At the AM05 level, cuprite red copper oxide (biaxial ε∥ = +2.4%, (001) plane) shows a frequency of the lowest Γ-point optical mode (negative values denote imaginary frequencies) of 69.93 cm-1.
According to AM05, ScInRb₂Se₄ [I4̄2m] has a frequency of the lowest Γ-point optical mode (negative values denote imaginary frequencies) of 49.74 cm-1.